Computed values

With r2SCAN, we obtain for AgLaZnIn$_{2}$ (I4mm, No. 107) (in the MgLaZnIn$_{2}$ lattice) a DOS near E$_{F}$ (about ±0.2 eV) of 0.482 states/eV per atom, a directionally averaged bare plasma frequency of 4.937 eV, a bare in-plane plasma frequency ω$_{p}$,ab of 5.211 eV, a ħω_p,c of 4.339 eV, an orientationally averaged ρλ figure of merit of 14.38 10⁻¹⁶ Ω m² and a ρλ perpendicular to the c-axis of 13.13 10⁻¹⁶ Ω m².

With HSE06, we obtain for Li2MgSnSe4 (P2/m) an enthalpy of formation of -1.00 eV per atom.

Calculations on GaAl3PAs3 (P3m1) with r2SCAN yield a volume per atom of 22.2 A^3/atom.

Calculations on Li$_{4}$OCl$_{2}$ (I4/mmm, No. 139) with LDA yield a computed energy band gap of 5.35 eV.

With PBEsol, we obtain for SrTiNb$_{2}$O$_{8}$ (C2/m, No. 12) a static relative permittivity of 15.8.

Calculations on CuRh$_{2}$Al$_{4}$ (Cmmm, No. 65) with r2SCAN yield a room-temperature resistivity of 35.3 micro-ohm cm.

With PBEsol, we obtain for Co$_{6}$ZnGaGe$_{4}$ (P6/mmm, No. 191) a unit cell dimension a of 4.961 Å, a unit cell dimension c of 7.562 Å, a volumetric mass density of 8.029 g/cm3 and a nearest-neighbor distance averaged over all atoms of 2.390 Å.

With r2SCAN, we obtain for InAl$_{2}$P$_{3}$ (Imm2, No. 44) (at p = 3 GPa) a frequency of the lowest Γ-point optical mode (negative values denote imaginary frequencies) of 92.99 cm-1, an average lattice thermal conductivity at 300 K of 35.76 W/m·K and a κ$_{l}$,avg (300 K, no isotope scattering) of 35.84 W/m·K.

Calculations on KRbSrZn$_{2}$Se$_{4}$ (Cm, No. 8) with r2SCAN yield an electron effective mass m* of 0.25 m_0.

With r2SCAN, we obtain for LiAgB$_{2}$O$_{4}$ (I$\bar{4}$, No. 82) (remark: doubtful) a directionally averaged hole effective mass (harmonic mean) of 2.289 m_0.

With PBEsol, we obtain for CaRhNiSi$_{2}$ (I$\bar{4}$m2, No. 119) (uniaxially strained by +2.4% along [110], zero transverse strain) a DOS near E$_{F}$ (about ±0.2 eV) of 0.586 states/eV per atom, an E$_{strained}$ − E$_{unstrained}$ of 5.109 meV per atom and a uniaxial stress σ (positive in tension) of 4.043 GPa.

Calculations on MgBeSn$_{2}$P$_{4}$ (I$\bar{4}$, No. 82) with PBEsol yield a volume per atom of 22.0 A^3/atom.

With AM05, we obtain for CrSn$_{4}$ (Im$\bar{3}$m, No. 229) (in the CrAl$_{4}$ lattice) a frequency of the lowest Γ-point optical mode (negative values denote imaginary frequencies) of -80.72 cm-1.

Calculations on Y$_{3}$RuZn$_{2}$ (P4/mmm, No. 123) with PBEsol yield a frequency of the lowest Γ-point optical mode (negative values denote imaginary frequencies) of 74.34 cm-1, a ρ$_{ab}$ (phonon-limited, 300 K) of 33.18 micro-ohm cm, a c-axis ρ$_{e}$-ph at 300 K of 42.27 micro-ohm cm, a dimensionless electron–phonon coupling λ$_{el}$-ph of 0.578 and an electronic mean free path ℓ at 300 K of 3.861 nm.

With HISS, we obtain for Rb2CrBr4 (I4/mmm) (remark: doubtful) a computed energy band gap of 1.96 eV.

Calculations on TiMoS$_{4}$ (R3m, No. 160) (uniaxially strained by -0.8% along [1$\bar{1}$00]) with r2SCAN+D3(BJ) yield a unit cell dimension a of 3.227 Å, a unit cell dimension c of 36.25 Å, a volumetric mass density of 4.124 g/cm3, a nearest-neighbor distance averaged over all atoms of 2.406 Å, a shortest Mo–neighbor distance in the first coordination shell of 2.409 Å and a distance from Mo to its farthest first-shell neighbor of 2.418 Å.

With OFR2, we obtain for MgY$_{2}$SnO$_{6}$ (R$\bar{3}$, No. 148) an enthalpy of formation of -2.88 eV per atom.

Calculations on MgBe$_{5}$S$_{2}$Te$_{4}$ (P3m1, No. 156) (uniaxially strained by -1.5% along [0001]) with HSE06 yield a unit cell dimension a of 3.901 Å, a unit cell dimension c of 19.08 Å, a volumetric mass density of 4.253 g/cm3, a nearest-neighbor distance averaged over all atoms of 2.299 Å, a shortest Te–neighbor distance in the first coordination shell of 2.387 Å and a distance from Te to its farthest first-shell neighbor of 2.635 Å.

Calculations on IrBiS (P213) with PET-OMAD-S (machine-learned potential) yield a longitudinal wave velocity of the polycrystalline aggregate of 4.416 km s⁻¹, a transverse elastic wave velocity in the polycrystal of 2.506 km s⁻¹ and an elastic Debye temperature θ$_{D}$ of 309.8 K.

With PBEsol, we obtain for Fe2Pt3Ni (C2/m) a bulk elastic modulus of 232 GPa.

Calculations on CoGe (Pnma, No. 62) (biaxially strained by -2% in the (010) plane) with HSE06 yield a volume per atom of 12.5 A^3/atom.

Calculations on Sc$_{4}$BiSb$_{3}$ (Cmmm, No. 65) with PBEsol (remark: without LO-TO splitting) yield an ω$_{max}$(Γ) of 239 cm-1.

Calculations on LaGaIn2O6 (R-3) with SevenNet-l3i5 (machine-learned potential) yield a volume per atom of 14.8 A^3/atom.

With HSE12, we obtain for Fe$_{3}$Zn (P$\bar{6}$m2, No. 187) a computed energy band gap of 0.00 eV.